Calculated properties

Cu2CdSiS4 (Pmn21) / r²SCAN / highest linear electro-optical (Pockels) coefficient: 1.44 pm/V / (n³r)_max: 26.5 pm/V / maximum n³r/ε with ε along the applied field: 2.81 pm/V
Ca₂Cu₆P₅ (I4/mmm) / r²SCAN / a-axis plasma energy: 3.4 eV / c-axis plasma frequency: 2.2 eV
CoNiSi4 (P4/mmm), Ni 2p3/2 core level / HSE06 (remark: The crystal has few states at the Fermi level, so the lifted electron may raise that level in the supercell, and the energy with it. In r2SCAN such crystals' lines lay up to 0.8 eV above those with the electron taken out) / binding energy below the Fermi energy: 852.31 eV
AgCuAl2S4 (I-42m), at 300 K / r²SCAN / median MFP of heat-carrying phonons: 18 nm / median speed of heat-carrying phonons: 2.7 km/s / thermal-conductivity-weighted median phonon lifetime: 6.5 ps